First-principles data

## (Li, Ti)-codoped w-AlN with Li on 8.33% and Ti on 16.7% of cation sites, stress-free, one quasi-random Al36Ti8Li4N48 cell
DFT-LDA results
ε11^S (static, ⊥ c): 9.87
static dielectric constant along c at fixed strain: 12.40

## C2H5 on Si-terminated Mo5Si3(110)
rev-vdW-DF2 results
nearest surface Si distance from adsorbate C: 1.93 angstrom
intramolecular C–H bond length of the adsorbed species: 1.10 angstrom
intramolecular C–C bond length of the adsorbed species: 1.53 angstrom

## hydroxylated monoclinic HfO2(-111), with 2.3 terminal OH, 2.3 bridging OH and 2.3 H2O per nm², surface Hf atom (bonded to 6 O; 2.1 Å below the surface's top heavy atom; one of 3 alike)
r²SCAN ΔSCF on r²SCAN+rVV10 geometries results
remark: its lab check passed, but had no case like this; its calibration, in a metal, may not carry over; less sure for a transition metal in a compound
Hf 4f7/2 ionization potential (IP, relative to vacuum, aligned to one experimental line): 21.13 eV

## tantalum cluster (n = 2) on a bare AlN(10-10) substrate
r²SCAN+rVV10 results
remark: this method missed its lab check; reactions weren't searched for, so a lower one may exist
ΔE (surface-bond-breaking vs lowest-energy intact configuration): -0.16 eV

## gaseous SeHF, name: fluorohydridoselenium
binary-encounter-Bethe (BEB) theory on Hartree-Fock orbitals with an ωB97M-V threshold results
remark: not checked against measurements
total cross section for ionization by electron impact at 10 eV: 0.0144 Å²
total cross section for ionization by electron impact at 12 eV: 0.354 Å²
total cross section for ionization by electron impact at 15 eV: 0.898 Å²
total cross section for ionization by electron impact at 20 eV: 1.88 Å²
total cross section for ionization by electron impact at 30 eV: 3.43 Å²
total cross section for ionization by electron impact at 50 eV: 4.73 Å²

## AlHBr2 on Mo(110)
rev-vdW-DF2 results
remark: this method missed its lab check on binding energies; some starts fell apart, so it may be short-lived
Gibbs adsorption energy within the harmonic approximation at 200 °C and 10 Pa: -1.61 eV
Gibbs adsorption energy within the harmonic approximation at 300 °C and 10 Pa: -1.35 eV
Gibbs adsorption energy within the harmonic approximation at 400 °C and 10 Pa: -1.10 eV

## clean Ru(0001) surface, HfI4 adsorbed, 1.01 nm² cell
r²SCAN+rVV10 results
change in surface dipole moment per simulation cell upon adsorption (positive when its positive end faces outward): 0.68 e Å
ΔΦ: -1.29 eV
ZPVE contribution to the adsorption energy: 0.01 eV
adsorption entropy from harmonic vibrational frequencies at 250 °C and 1 bar: -188 J/(mol K)

## gallium-doped tetragonal Hf0.75Zr0.25O2 (space group P42/nmc) with Ga on 6.25% of its cation sites and compensating vacancies on 1.56% of its O sites, stress-free, one quasi-random Hf23Zr7Ga2O63 cell
r²SCAN+rVV10 results
remark: the tetragonal cell is distorted, and is tetragonal only on average
volume per cation site: 33.08 Å3

## bare InP (110) substrate, C atom (bonded to H and 2 C) of intact adsorbed acetylacetone (enol), coverage 0.68 per nm²
HSE06 ΔSCF on r²SCAN+rVV10 geometries results
remark: not checked against measurements; less sure, as electrons probably drifted into a level that the hole pulls down
shift in carbon 1s binding energy from that of carbon bonded to hydrogen and 2 carbon atoms in acetylacetone vapour: -0.17 eV

## beta-Ga2O3, Sn–vacancy complex (SnGa–VGa), in its lowest form at each charge
r2SCAN meta-GGA results
remark: its two charges lie on unlike sites or axes; not checked against measurements
E(0/-2) - E_VBM: 0.93 eV
pressure coefficient of the energy separation from the VBM up to the (0/-2) level: 17 meV/GPa
pressure coefficient of the depth of the (0/-2) charge transition level below the conduction band edge: 28 meV/GPa

## bare Ru(0001) versus amorphous SiO2 with 4.1 OH per nm², initial uptake of (benzene)(1,3-cyclohexadiene)ruthenium after the inhibitor bis(dimethylamino)dimethylsilane (100 Pa; a full layer wherever it stays), precursor at 10 Pa
transition-state theory on optB88-vdW//r²SCAN+rVV10 (no better than guessing on published processes) results
remark: r2SCAN+rVV10 missed its lab check on sticking probabilities; first steps on ideal surfaces, not a film's selectivity; one patch of a glass that a learned potential made; the limits are for a further step that takes 1 s or no time; the slab has a lower form; this approach missed its lab check on selectivity; uptake on Ru(0001) may be too high; uptake on SiO2 is rough
log10 uptake-rate ratio, Ru(0001) over SiO2, at 150 °C (lower bound): 11.8
log10 uptake-rate ratio, Ru(0001) over SiO2, at 250 °C (lower bound): 9.6
log10 uptake-rate ratio, Ru(0001) over SiO2, at 350 °C (lower bound): 8.1
upper limit of the log10 uptake-rate ratio Ru(0001)/SiO2 at 150 °C: 16.9
upper limit of the log10 uptake-rate ratio Ru(0001)/SiO2 at 250 °C: 16.3
upper limit of the log10 uptake-rate ratio Ru(0001)/SiO2 at 350 °C: 16.0

## an isolated pair of neutral Ti and Ir atoms, lowest electronic state found, positive if the Ir end is positive
scalar-relativistic r²SCAN results
electric dipole moment μ(r = 0.3 Å): -0.04 D
electric dipole moment μ(r = 0.35 Å): 2.12 D
electric dipole moment μ(r = 0.4 Å): -0.01 D
electric dipole moment μ(r = 0.45 Å): -1.86 D
electric dipole moment μ(r = 0.5 Å): -1.82 D
electric dipole moment μ(r = 0.6 Å): -1.01 D

## single W atom on freestanding 1H-NbS2 monolayer with one S vacancy in the top S layer
rev-vdW-DF2 results
remark: not checked against measurements; a lower state that displaces an atom of the sheet isn't counted
permeation barrier across the sheet, referenced to the lowest-energy site: 1.44 eV

## amorphous SiO2 with 4.1 OH per nm², methoxo(methyl)bis(methylcyclopentadienyl)hafnium adsorbed on a full inhibitor layer of bis(dimethylamino)dimethylsilane (bound by SiMe2(NMe2)2 + H* → SiC4H12N* + C2H7N; 2.1 per nm²), less one molecule per cell,, 1.45 nm² cell
transition-state theory on ωB97M-V//r²SCAN+rVV10 results
remark: not checked against measurements; one patch of a glass that a learned potential made; the reference layer relaxed to a lower form; the slab has a lower form; with estimated vibrations
Arrhenius activation energy of molecular desorption at 250 °C: 0.94 eV
lg(k_des/s⁻¹), molecular desorption, T = 150 °C: 7.6
lg(k_des/s⁻¹), molecular desorption, T = 250 °C: 9.7
lg(k_des/s⁻¹), molecular desorption, T = 350 °C: 11.2

## (O2)_i in amorphous In–Ga–Zn–O (In:Ga:Zn = 2:1:3), at a site beside a void where it rests at charge 0 as a triplet O2 molecule, with O bonded to Zn at 2.29 Å, and O bonded to In at 2.55 Å
HISS results
remark: a learned potential made the glass; not checked against measurements, and a related check on crystals missed; one site in one model; includes a lasting rearrangement of the glass
E_CBM - E(0/-2): 1.60 eV
E_CBM - E(-1/-2): 1.57 eV

## bare W(100), one impact of a neutral 8 eV He atom, incident along the normal, on a line that passes 0.81 Å from W at the top and 1.67 Å from W 1.5 Å below the top, slab at 0 K, depths below the host's highest atom, negative above it
r²SCAN molecular dynamics results
remark: one trajectory, not a mean
kinetic energy of the projectile at t = 0.7 fs: 7.98 eV
kinetic energy of the projectile at t = 4 fs: 7.92 eV
kinetic energy of the projectile at t = 7.3 fs: 7.78 eV
kinetic energy of the projectile at t = 10.7 fs: 6.86 eV
kinetic energy of the projectile at t = 14.6 fs: 2.22 eV
kinetic energy of the projectile at t = 15.3 fs: 2.64 eV

## gas-phase dissociative electron attachment e⁻ + SiH(OEt)3 → Si(OEt)3 + H⁻
PBE0-D3(BJ)//ωB97X-D3(BJ) results
remark: not checked against measurements
0 K thermochemical limit for the reaction: 3.33 eV

## indium gallium oxide (amorphous, 1 In per 1 Ga), O atom (bonded to 1 In and 2 Ga; 2.82 Å from the defect) at interstitial H (charge -1; as a hydroxyl; nearest metals Ga at 2.4 Å, Ga at 2.5 Å, In at 2.7 Å, In at 2.7 Å and Ga at 2.7 Å)
r2SCAN meta-GGA results
remark: not checked against measurements; a learned potential made the glass; metals trap two of the electrons, and in HSE06 such forms are almost never as stable as charge +1; includes a lasting rearrangement of the glass; without the cell's charged background, about 0.2 eV higher per unit of positive charge; with the core hole its sign may differ
ΔEB(O 1s, initial state) with respect to the pristine-film O average: -0.01 eV
O 1s binding energy shift without final-state effects, relative to the same atom in the absence of the defect: 0.03 eV

## alpha-Al2O3, Ge–vacancy complex (GeAl–VO), charge -2, spin 1/2, about C1 symmetry, nucleus: Al with 5 O at 1.84 to 2.03 Å, 2.68 Å from the atom with the most spin
DD-PBE0 on HSE06 geometries results
remark: the isotropic part lacks core polarization
isotropic component of the aluminum-27 hyperfine interaction: 66.4 MHz
axial part b of the aluminum-27 hyperfine interaction (A∥ = A_iso + 2b): 5.46 MHz

## (0001) surface of β-Si3N4 with NH2 and NH coverages of 6.0 and 6.0 nm⁻², C atom (in C6H18N3Zr; bonded to 3 H and N; one of 6 alike) of the adsorbed product of the step N-H* + Zr(NMe2)4 → N-Zr(NMe2)3* + HNMe2, coverage 0.67 per nm²
HSE06 ΔSCF on r²SCAN+rVV10 geometries results
remark: its lab check passed, but had no case like this; the product may have lower forms
C 1s core-electron binding energy (CEBE) from the adsorbate-free substrate's vacuum level on a scale anchored to one measured line: 289.18 eV

## polar orthorhombic (Pca21) ZrO2 with Gd on 6.25% of the cation sites and compensating vacancies on 1.56% of the O sites, clamped to the polar phase's (111) plane at +2% biaxial strain, in its own lowest orientation, one quasi-random Zr30Gd2O63 cell
r2SCAN meta-GGA results
remark: not checked against measurements
total energy difference with respect to the Pca2_1 ferroelectric film: 0.0 meV per formula unit

## unimolecular gas-phase decomposition of Ga(NH2)3 to Ga(NH2)2 + NH2
CCSD(T)//ωB97X-D3(BJ) results
remark: not checked against measurements
BDE(0 K): 3.88 eV

## the reaction RhO(chd)* → RhO* + chd* on Rh(211), chd: 1,3-cyclohexadiene
harmonic transition-state theory on optB88-vdW//rev-vdW-DF2 results
remark: the same calculation in rev-vdW-DF2 missed its lab check on barriers; the barrier may be too low, as DFT didn't follow the whole path
200 °C forward rate constant, log10(k/s⁻¹): 11.0
300 °C forward rate constant, log10(k/s⁻¹): 11.2
400 °C forward rate constant, log10(k/s⁻¹): 11.4
log10 of the backward rate constant in site⁻¹ s⁻¹ at 300 °C and unit coverages: 6.6

## CH3CHO adsorbed on Ir(111)
rev-vdW-DF2 results
ΔE_ZPE upon adsorption: 0.06 eV
total net Bader charge summed over the adsorbate atoms: -0.42 e
adsorption-induced work function shift Δφ for a surface area of 1.03 nm² per adsorbate: -0.46 eV
highest adsorbate normal-mode frequency (harmonic approximation): 3018 1/cm